Simulation summary

Crystal, Symmetry, Method, Incompressibility [GPa]
CdZnZrLa, I4/mmm, GGA-PBEsol, 73
Pb3SnGe4Si4, P1, MACE-MPA-0 (machine-learned potential), 46
D022 Ni3Mo, -, r²SCAN, 256
Ca2MgNSb, P4/mmm, PET-OMAD-S (machine-learned potential), 67
Sr2Rh3Al, R-3m, GGA-PBEsol, 104
GaSc3O, Pm-3m, r²SCAN, 113
GaZnAu2Hg, P3m1, GGA-PBEsol, 94
Hg6S2SeTe3, P3m1, PET-OMat-S (machine-learned potential), 38
PdSiTe, F-43m, AM05, 102
Na4H2O2BrCl, Pm, GGA-PBEsol, 27
AlInCu2Te4, I-42m, GGA-PBEsol, 55
Nb5Mn, Cmmm, HSE, 187